Computed values

Q: What does rigid-ion Morse (force field) give for ordered Mg0.4Zn0.6O (R3m) ((10-10)-plane biaxial strain: -2%)?
A: The elastic strain energy is 4.890 meV per atom and the mean biaxial stress (tension positive) is -3.263 GPa.

Q: What does r²SCAN give for a 2D sheet of WReO6 (ε_biax = +1.2% in plane)?
A: The elastic strain energy is 5.342 meV per atom and the average in-plane stress (tensile positive) is 4.023 N/m.

Q: What does GFN1-xTB (tight binding) give for TiN (titanium(III) nitride) ((110)-plane biaxial strain: +0.75%)?
A: The elastic strain energy is 1.657 meV per atom and the mean biaxial stress (tension positive) is 2.845 GPa.

Q: What does SevenNet-0 (machine-learned potential) give for Cu2NF (P-4m2) (uniaxial strain ∥ [110]: +1.2%)?
A: The elastic strain energy is -0.004 meV per atom and the applied uniaxial stress (σ > 0 for tension) is -0.034 GPa.

Q: What does MACE-MPA-0 (machine-learned potential) give for ferroelectric orthorhombic zirconium(IV) oxide (uniaxial strain ∥ [001]: +2.25%)?
A: The elastic strain energy is 5.854 meV per atom and the applied uniaxial stress (σ > 0 for tension) is 7.038 GPa.

Q: What does PET-OMat-S (machine-learned potential) give for Sr2TiCrO6 (P4/mmm) ((001)-plane biaxial strain: -0.75%)?
A: The elastic strain energy is 1.135 meV per atom and the mean biaxial stress (tension positive) is -2.095 GPa.

Q: What does r²SCAN give for MnB2 (manganese diboride) (P6/mmm) ((11-20)-plane biaxial strain: -1.2%) (remark: not the ground state; doubtful)?
A: The elastic strain energy is 2.498 meV per atom and the mean biaxial stress (tension positive) is -3.820 GPa.

Q: What does DFT-LDA give for BiSbS2I2 (Pmn21) (+1.5% uniaxial strain along [100], other dimensions held)?
A: The elastic strain energy is 1.373 meV per atom and the applied uniaxial stress (σ > 0 for tension) is 1.021 GPa.

Q: What does GGA-PBE give for tetragonal K2SnCl6 (P4/mnc) (+3.6% biaxial strain in the (001) plane)?
A: The elastic strain energy is 2.615 meV per atom and the mean biaxial stress (tension positive) is 0.350 GPa.

Q: What does DFT-LDA give for ordered Sn0.25Si0.25Ge0.5 (P-4m2) ((001)-plane biaxial strain: +2%)?
A: The elastic strain energy is 6.560 meV per atom and the mean biaxial stress (tension positive) is 2.104 GPa.

Q: What does SevenNet-l3i5 (machine-learned potential) give for LiBS2 (lithium metathioborate) (P3m1) (uniaxial strain ∥ [0001]: +2%)?
A: The elastic strain energy is 2.481 meV per atom and the applied uniaxial stress (σ > 0 for tension) is 2.616 GPa.

Q: What does GGA-PBE give for otavite (CdCO3) (R-3c) (+0.75% biaxial strain in the (10-10) plane)?
A: The elastic strain energy is 0.374 meV per atom and the mean biaxial stress (tension positive) is 0.892 GPa.